Computed values

According to r²SCAN with HSE06 band edges, Ti3Pd5 on F-terminated diamond(110) (remark: this method failed its lab check) has a Schottky barrier to the conduction band of 0.99 eV and a Schottky barrier to the valence band of 4.31 eV.
According to r²SCAN+rVV10, a film of NbAu2(10-10) on PbBr2(001) (remark: this method failed a lab check: work of separation) has an ideal work of separation of 1.72 J/m2.
According to r²SCAN+rVV10 with HSE06 band edges, CuAlS2(110)/As2Te3(201) has a VBO (CuAlS2 − As2Te3) of -0.39 eV and a CBO (CuAlS2 − As2Te3) of 2.08 eV.
At the r²SCAN+rVV10 with dielectric-dependent hybrid r²SCAN band edges level, CdZnTe2(112) [zincblende (110)]/CdSnAs2(110), lattice match 2 (remark: not checked against measurements) shows a VBO (CdZnTe2 − CdSnAs2) of -0.29 eV and a CBO (CdZnTe2 − CdSnAs2) of 1.33 eV.